formula; symmetry; case; functional; remark; result; lab value
Ti3Pt2NiGe3; P3m1; (11-20) surface, 8.2 Å film; r²SCAN+rVV10; -; γ_surf 2.4 J m⁻²; -
cubic Si₃N₄; -; magnesium incorporated on the silicon sublattice (6-fold site), 16.7% Mg doping; DFT-HSE06; -; "calculated largest energy gap near the Fermi level 2.290 eV; calculated E_LUMO − E_HOMO 0.000 eV; net magnetic moment of the simulation cell (spin only) 2 Bohr magnetons; highest spin magnetic moment among all atomic sites 0.257 Bohr magnetons"; undoped Si3N4 (c (cubic), Fd-3m): band gap 4.8 eV
AlP; P4₂/mnm; selenium incorporated on the phosphorus sublattice, site fraction 1/32; WC; doubtful: it includes the strain energy of another functional's geometry; substitution energy 0.5 eV; -
TiCo₂NiSi₂; Pmn2₁; -; DFT-r2SCAN; -; density of states N(E) averaged over approximately EF ± 0.4 eV 0.714 states/eV per atom; -
Ni3Ge; I4/mmm; (100) surface, 3.6 Å film; SCAN+rVV10; doubtful: it includes the strain energy of another functional's geometry; γ_surf 2.3 J m⁻²; -
Cu₂STe (110); I4̄2d; 3.9 Å thick; BEEF-vdW; -; work function 5.7 eV; -
MgHgZnS₃; Imm2; -; DFT-r2SCAN; -; electron effective mass 0.19 m0; -
LaCo₂GeN; Cmcm; -; HSEsol; -; magnetic moment per atom 0.8 μB per atom; -
VPd3; -; (111) film, about 11 Å thick, with Pt for the outermost Pd; optB88-vdW; -; "density of states N(E) averaged over approximately EF ± 0.2 eV 1.022 states/eV per atom; spin polarization near the Fermi level 67.99 %; highest spin magnetic moment among all atomic sites 1.421 Bohr magnetons"; -
Ga₂Al₂NP₃; P3m1; -; DFT-PBEsol; -; "Hill-averaged shear modulus GH 48.84 GPa; E_Hill 125.7 GPa; elastic modulus C11 160.6 GPa; elastic modulus C12 68.78 GPa; elastic modulus C13 53.95 GPa; elastic modulus C33 210.5 GPa"; -
Mn3WO6; R3; neutral Mn vacancy (site 2 of 3), 40-atom cell; DFT-PBEsol; -; "calculated largest energy gap near the Fermi level 0.579 eV; calculated E_LUMO − E_HOMO 0.579 eV"; -
rhombohedral double perovskite Ba₂BiTaO₆; -; ruthenium incorporated on the tantalum sublattice, site fraction 1/4; DFT-r2SCAN; -; "cell parameter a 6.068 Å; c-axis length 14.70 Å; average of the 6 shortest interatomic distances from the doping site 1.973 Å; change in average atomic volume -0.950 %"; -
Ge₂Si₉C; Cm; neutral silicon vacancy (site 5 of 5), 36-atom cell, μi = μi(pure element); DFT-PBEsol; -; defect formation enthalpy ΔHf 2.1 eV; -
SrCaNI (112̄0); R3̄m; 7.7 Å thick; DFT-HSE06; -; electron affinity 2.0 eV; -
Rb₂CdF₂Cl₂; I4/mmm; -; PET-MAD-S 1.6 (machine-learned potential); without LO-TO splitting; top zone-centre optical mode 324 1/cm; -
CrPdAs; Pnma; -; DFT-PBEsol; -; bulk modulus B 152 GPa; -
CsRbTlSb; Imm2; -; DFT-PBEsol; -; atomic volume 42 Å³ per atom; -
HgZn₃Te₄; Pm; bismuth incorporated on the tellurium sublattice (site 1 of 4), site fraction 1/16; DFT-HSE06; -; "calculated largest energy gap near the Fermi level 1.231 eV; calculated E_LUMO − E_HOMO 0.000 eV"; -
LiH2N; -; Ni substituting for Li in a sheet, 8.33% Ni; DFT (LDA); -; "net magnetic moment of the simulation cell (spin only) 1 Bohr magnetons; highest spin magnetic moment among all atomic sites 0.898 Bohr magnetons"; -
La₂PtPd₂ (001); Immm; 8.0 Å thick; HSE12s+SOC; -; density of states N(E) averaged over approximately EF ± 0.2 eV 0.629 states/eV per atom; -
RuNi₃Al₄; P4/mmm; iron incorporated on the nickel sublattice (next to 8 Al and 6 Ni), site fraction 1/12; BEEF-vdW; -; "density of states N(E) averaged over approximately EF ± 0.4 eV 0.431 states/eV per atom; spin polarization near the Fermi level 3.20 %; net magnetic moment of the simulation cell (spin only) 0.693 Bohr magnetons; highest spin magnetic moment among all atomic sites 0.836 Bohr magnetons"; -
VRhSb (110); F4̄3m; 4.2 Å thick; DFT-HSE06; -; "density of states N(E) averaged over approximately EF ± 0.2 eV 0.649 states/eV per atom; spin polarization near the Fermi level 5.95 %; highest spin magnetic moment among all atomic sites 2.061 Bohr magnetons"; -
Ag₂BiSbSe₄; Imma; -; DFT-r2SCAN; doubtful; electron effective mass 0.20 m0; -
Ga3BNAs3; P1; neutral Ga-on-As antisite (next to 4 Ga), 32-atom cell; HISS; -; density of states N(E) averaged over approximately EF ± 0.4 eV 0.079 states/eV per atom; -